With RPBE//rev-vdW-DF2, we obtain for SiCl-covered Ni(111) (in-plane cell area 0.85 nm²) (remark: not checked against measurements; a forced packing, past saturation; lies above a mixture of thinner and denser layers in rev-vdW-DF2) a mean formation energy per adsorbate (11.8 per nm², against SiH4(g), HCl(g) and H2(g)) of -0.43 eV. With RPBE//rev-vdW-DF2, we obtain for an adlayer of IrCp on Ir(111) (in-plane cell area 1.61 nm²) (remark: not checked against measurements) a mean formation energy per adsorbate (0.6 per nm², against Ir(s), CH4(g) and H2(g)) of 6.00 eV, a mean formation energy per adsorbate (1.2 per nm², against Ir(s), CH4(g) and H2(g)) of 6.11 eV, a mean formation energy per adsorbate (1.9 per nm², against Ir(s), CH4(g) and H2(g)) of 6.18 eV, a mean formation energy per adsorbate (2.5 per nm², against Ir(s), CH4(g) and H2(g)) of 6.34 eV, a mean formation energy per adsorbate (3.1 per nm², against Ir(s), CH4(g) and H2(g)) of 6.64 eV and a mean formation energy per adsorbate (3.7 per nm², against Ir(s), CH4(g) and H2(g)) of 6.93 eV. Calculations on atomic hydrogen overlayer on the molybdenum (111) surface (in-plane cell area 1.2 nm²) with RPBE//rev-vdW-DF2 yield a mean formation energy per adsorbate (0.8 per nm², against H2(g)) of -0.47 eV, a mean formation energy per adsorbate (2.5 per nm², against H2(g)) of -0.49 eV, a mean formation energy per adsorbate (5.8 per nm², against H2(g)) of -0.51 eV, a mean formation energy per adsorbate (8.3 per nm², against H2(g)) of -0.46 eV, a mean formation energy per adsorbate (11.6 per nm², against H2(g)) of -0.41 eV and a mean formation energy per adsorbate (14.1 per nm², against H2(g)) of -0.38 eV. Calculations on CH₃C(ads) on Ti₅Si₃(0001), mixed Si–Ti termination (in-plane cell area 1.44 nm²) with RPBE//rev-vdW-DF2 (remark: not checked against measurements; its magnetic state may differ from rev-vdW-DF2's) yield a mean formation energy per adsorbate (4.2 per nm², against CH4(g) and H2(g)) of 2.12 eV.